DFT results

## bare amorphous InGaZnO4 substrate, reacted F2 (split into F (on Ga and Zn) and F (on Zn)), adsorbed at an areal density of 0.86/nm²
r²SCAN on r²SCAN+rVV10 geometries results
remark: one small patch, and a learned potential made the glass; other products may be lower
adsorbate-induced vacuum level shift relative to the adsorbate-free surface: 0.12 eV

## bare (110) face of RuAl, Si atom (in SiH; bonded to H, and to 2 Ru of the surface) of reacted SiH2I2 (split into SiH (on Ru), H (on Ru), I (on Ru) and I (on Al and Ru)), adsorbed at an areal density of 1.00/nm²
r²SCAN ΔSCF on r²SCAN+rVV10 geometries results
remark: its lab check passed, but had no case like this; other products may be lower
Si 2p3/2 BE (vs. EF, one-point calibration to experiment): 99.27 eV

## elementary step HCOOH* → HCOO* + H* over Ru(0001) in the presence of 1.3 adsorbed PhEt molecules per nm², 1.59 nm² cell, PhEt: ethylbenzene
harmonic transition-state theory on rev-vdW-DF2 results
remark: this method missed its lab check on clean surfaces' barriers; any barrier to entering the layer is left out
log10 of the reactive sticking coefficient at 300 °C, neglecting site blocking by the layer: 0.0

## gaseous SiMe(OEt)⁻, doublet, anion of: ethoxo(methyl)silicon
ωB97X-D3(BJ) results
remark: more diffuse functions might bind the anion more; the ion is at best metastable
Hirshfeld charge of the silicon atom: -0.34 e
Hirshfeld (stockholder) charge of the coordinated methyl group: -0.29 e
Hirshfeld charge on the ethoxy ligand: -0.38 e
Hirshfeld spin density on Si: 0.79
sum of Hirshfeld atomic spin populations over the methyl ligand: 0.10
OEt Hirshfeld spin population: 0.11

## gas-phase abstraction reaction of O atoms with AlH(CH3)2 to give Al(CH3)2 and OH
PBE0-D3(BJ)//ωB97X-D3(BJ) results
enthalpy of reaction at 298 K: -86.5 kJ mol⁻¹

## monoclinic ZrO2, hydrogen-for-oxygen substitution, Wyckoff 4e, neighbour shell 3 × Zr + 1 × O, d_avg = 2.21 Å
DD-RSH-CAM results
remark: this method missed its lab check on levels
300 K emission peak width (FWHM) for capture of a VBM hole by the 0 charge state: 0.65 eV

## BBr3 adsorbed on W(110)
optB88-vdW//rev-vdW-DF2 results
remark: the same calculation in rev-vdW-DF2 missed its lab check on binding energies; some starts fell apart, so it may be short-lived
G_ads (harmonic), 10 Pa, 200 °C: 0.45 eV
G_ads (harmonic), 10 Pa, 300 °C: 0.70 eV
G_ads (harmonic), 10 Pa, 400 °C: 0.95 eV

## amorphous SiO2 with 4.1×10¹⁴ OH/cm², reaction O-H* + O-HfI3* → (O)2HfI2* + HI (later ligand exchange; following O-H* + HfI4 → O-HfI3* + HI; the grafted Hf is bonded to one O and one OH of the surface), 1.45 nm² surface cell
r²SCAN+rVV10 results
remark: this method missed its lab check on barriers; one patch of a glass that a learned potential made
Ea: 0.57 eV
backward barrier from the adsorbed products: 0.33 eV
maximum uphill energy along the full pathway through desorption, from any state to any later one: 0.67 eV

## interstitial H in amorphous In-Ga oxide (In:Ga = 3:1), 180-atom sample no. 4
HISS + transition-state theory with r²SCAN prefactors results
remark: a learned potential made the glass; the activation energy is too high, to judge by measurements; the highest saddle's energy is only estimated
Ea(D) of the defect (q = +1, 100–400 °C): 1.00 eV
log10 of the Arrhenius prefactor of the diffusivity in cm²/s for charge +1 between 100 and 400 °C: -2.1

## conversion of Mo(CH2CHCHCH2)3(g) + 3/2 NH3(g) into Mo(s) + 21/4 C2H4(g) + 3/2 HCN(g)
ωB97M(2) with measured sublimation enthalpies results
remark: the same calculation in ωB97M-V missed its lab check
enthalpy of reaction at 298 K: 2.33 eV

## amorphous HfO2 with 6.7 OH per 100 Å² of surface, reaction Hf(NMe2)4 → HfC8H24N4(H)* (in which the surface's O-H bond parts, with what it took from the surface in brackets; Hf(NMe2)4 = tetrakis(dimethylamido)hafnium) at a full inhibitor layer of trimethoxy(phenyl)silane (bound by SiPh(OMe)3 + H* → SiC8H11O2* + CH4O; 2.5 per nm²), 1.19 nm² supercell
HSE06-D3(BJ)//r²SCAN+rVV10 results
remark: not checked against measurements; a product has no bond to the surface, and might desorb; a surface atom is drawn up, over an unknown barrier; one patch of a glass that a learned potential made
reaction energy before product desorption, relative to the separated reactants: 0.81 eV

## gas-phase reaction GaEtCl2 → GaHCl2 + C2H4
ωB97M-V//PBE0-D3(BJ) results
remark: this method missed its lab check
one-step enthalpic barrier at 298 K: 197.7 kJ mol⁻¹
Gibbs free energy of activation at 298 K and 1 bar (one step): 203 kJ mol⁻¹
Gibbs free energy of activation at 500 K and 1 bar (one step): 206 kJ mol⁻¹
Gibbs free energy of activation at 700 K and 1 bar (one step): 208 kJ mol⁻¹

## β-Si3N4 [P63/m], B on Si's site next to P on Si's site, charge +1, spin 1/2, about C1 symmetry, nucleus: Si with 4 N at 1.72 to 1.82 Å, 1.82 Å from the atom with the most spin
HSE06 hybrid DFT results
N↑ − N↓ in the atom's Voronoi cell: -0.001 electrons
integrated s spin density inside the atomic PAW sphere: -0.003 electrons
p-orbital spin population in the atom's PAW sphere: -0.007 electrons
Nd↑ − Nd↓ in the atom's PAW sphere: 0.004 electrons

## amorphous SiC:H dielectric whose H atomic fraction is 42% (represented by Si40C44H60), one He atom, closest guest–host pair He···H at 2.04 Å, in one cell's bottleneck centred 1.22 Å from the nearest atom of the glass without the guest
PBE0-D3(BJ) on r²SCAN+rVV10 geometries results
remark: not checked against measurements; the glass is a bond-switching model
overall permeation barrier along the optimal minimum-energy path (MEP) through the glass, referenced to the isolated gas species: 0.24 eV
bottleneck energy of the easiest diffusion path through the glass, relative to the most stable site: 0.28 eV

## bare Cu(111), trichloro(cyclopentadienyl)hafnium adsorbed on a full inhibitor layer of butanethiol (bound by BuSH → C4H9S* + ½ H2; 6.1 per nm²), less one molecule per cell,, 1.48 nm² cell, gas at 10 Pa
transition-state theory on rev-vdW-DF2//r²SCAN+rVV10 results
remark: not checked against measurements; with estimated vibrations
lg θeq for molecular adsorption at 250 °C, with no reactions considered: -9.9

## the gas-phase silylation WH2Cp2 + SiH2Cl2 → WH(SiHCl2)Cp2 + H2
transition-state theory with Eckart tunneling on ωB97M-V//ωB97X-D3(BJ) results
remark: not checked against measurements
decadic logarithm of the fraction of reactive collisions in the infinite-pressure limit at 100 °C: -25.8
decadic logarithm of the fraction of reactive collisions in the infinite-pressure limit at 200 °C: -21.7
decadic logarithm of the fraction of reactive collisions in the infinite-pressure limit at 300 °C: -19.0
decadic logarithm of the fraction of reactive collisions in the infinite-pressure limit at 400 °C: -17.0